DFT results

RPBE run on Si diffusion in the Σ9 symmetric tilt grain boundary of fcc Ir with (221) boundary plane and [1-10] tilt axis (remark: the same calculation in r2SCAN missed its lab check) finished: segregation energy relative to the most stable site in bulk Ir (negative = favourable) = -0.67 eV